Li3VS3Te in No. 160 was studied in HSE06, where its effective mass of electrons equals 2.07 m_e. Within r2SCAN, Ir3Ni2Cu in No. 156 is found to have a ρ of 16.29 g/cm^3, an average nearest-neighbor distance of 2.556 Å, a length of lattice vector a of 2.676 Å, a unit-cell edge length c of 12.45 Å and a ⟨d_NN⟩ (Ir site, 12-fold coordination) of 2.648 Å. Within PBEsol, Pd3Ag2Sn in No. 65 is found to have a K_0 of 152 GPa. C16H22O8 in No. 2 (under 2 GPa) was studied in PET-OMat-S+D3(BJ) (machine-learned potential) (remark: without LO-TO splitting), where its highest Γ-point phonon frequency equals 3101 1/cm.